{"formula": "La2MgSi2", "sg": "P4/mbm, tetragonal", "xc": "r2SCAN meta-GGA", "ρ_calc [g cm⁻³]": 4.66, "energy above the lowest-energy combination of other phases [meV atom⁻¹]": -71, "cohesive energy Ec [eV atom⁻¹]": 4.51, "density of states at the Fermi energy [per eV per atom]": 0.37}
{"formula": "CsCo3Te3", "sg": "P6_3/m, hexagonal", "xc": "r2SCAN+rVV10", "calculated band-gap energy [eV]": 0.30}
{"formula": "BiHgOBr", "sg": "P4/nmm, tetragonal", "xc": "r2SCAN+rVV10", "ΔEf [eV atom⁻¹]": -0.93}
{"formula": "TaVC2", "sg": "P4/mmm, tetragonal", "xc": "r2SCAN meta-GGA", "maximum local magnetic moment [Bohr magnetons]": 0.89, "saturation magnetisation μ_0M_s [T]": 0.00, "absolute DOS spin polarization at EF [%]": 0.0, "lowest energy among non-FM spin configurations, referenced to FM [meV per magnetic atom]": -70}
{"formula": "TlSrLaCuO5", "sg": "Aem2", "xc": "r2SCAN meta-GGA", "net magnetization [μ_B/atom]": 0.00}
{"formula": "LaHSe", "sg": "P6_3/mmc, hexagonal", "xc": "HSEsol", "average volume per atom [Å³ per atom]": 19.0}
{"formula": "RbICl2 (rubidium dichloroiodate)", "sg": "Pa-3, cubic", "xc": "r2SCAN meta-GGA", "ρ_calc [g cm⁻³]": 3.25, "energy above the lowest-energy combination of other phases [meV atom⁻¹]": -46, "cohesive energy Ec [eV atom⁻¹]": 2.42}
{"formula": "K2CuFeCl6", "sg": "C2/m", "xc": "r2SCAN+rVV10", "net magnetization [μ_B/atom]": 0.00}
{"formula": "UB", "sg": "C2/m, monoclinic", "xc": "r2SCAN meta-GGA", "net magnetization [μ_B/atom]": 0.00}
{"formula": "ordered KMg0.5Hg0.5As", "sg": "Ibam, orthorhombic", "xc": "HSEsol", "average volume per atom [Å³ per atom]": 26.4}
{"formula": "LiFeAlH6", "sg": "F-43m, cubic", "xc": "r2SCAN meta-GGA", "ρ_calc [g cm⁻³]": 2.91, "energy above the lowest-energy combination of other phases [meV atom⁻¹]": 45, "cohesive energy Ec [eV atom⁻¹]": 2.84}
{"formula": "Tl4BaSCl4", "sg": "I4/m, tetragonal", "xc": "r2SCAN meta-GGA", "net magnetization [μ_B/atom]": 0.00}
{"formula": "Ta2Ni2BP", "sg": "P21/m", "xc": "DFT (PBE)", "net magnetization [μ_B/atom]": 0.00}
{"formula": "KLiGeF6", "sg": "P31c, trigonal", "xc": "HSEsol", "average volume per atom [Å³ per atom]": 14.6}
{"formula": "ilmenite-type MgSnO3", "sg": "R-3", "xc": "r2SCAN+rVV10", "net magnetization [μ_B/atom]": 0.00}
{"formula": "HfNb3BeB3", "sg": "Pmm2", "xc": "r2SCAN meta-GGA", "average volume per atom [Å³ per atom]": 12.2}